First-principles data

amorphous Ga2O3, reaction Ga-O + H2S → Ga-SH + H-O of one molecule with one Ga-O bond, at one 1.85 Å bond picked as typical, with the attacked Ga bonded to 5 O, and the leaving O to 2 Ga at an angle of 126° to the bond, at the transition state
functional: r2SCAN+rVV10
remark: a learned potential made the glass; other bonds change too; the attacked bond doesn't fully break
distance from the attacked Ga to the leaving O: 1.84 Å
distance from the attacked Ga to the molecule's S: 3.14 Å
distance from the molecule's S to the transferred H: 1.43 Å
distance from the leaving O to the transferred H: 1.50 Å